Compound  Space group  Method  Result
CaO3Sn  I4/mcm, #140  r2SCAN+SOC  magnitude of the valence-band spin splitting 0.00 meV; linear-in-k valence-band spin-splitting parameter 0.00 eV Å; spin splitting of the conduction band 0.00 meV; linear spin-splitting coefficient of the conduction band 0.00 eV Å
monoclinic MoO4Rb2  -  r2SCAN+SOC  magnitude of the valence-band spin splitting 0.00 meV; linear-in-k valence-band spin-splitting parameter 0.00 eV Å; spin splitting of the conduction band 0.00 meV; linear spin-splitting coefficient of the conduction band 0.00 eV Å
Sr2MgBiP  Cmc21  r2SCAN+SOC  magnitude of the valence-band spin splitting 7 meV; linear-in-k valence-band spin-splitting parameter 0.49 eV Å; spin splitting of the conduction band 0.00 meV
AgGaO5S  C2/c, #15  r2SCAN+SOC  magnitude of the valence-band spin splitting 0.00 meV; linear-in-k valence-band spin-splitting parameter 0.00 eV Å; spin splitting of the conduction band 0.00 meV; linear spin-splitting coefficient of the conduction band 0.00 eV Å